According to vdW-DF3-opt2, ordered Zr₀.₅Ti₀.₅GeO₄ (space group I4̄) has an E_mix (ref. ZrGeO₄ and TiGeO₄, both I41/a) of 16.01 meV/atom.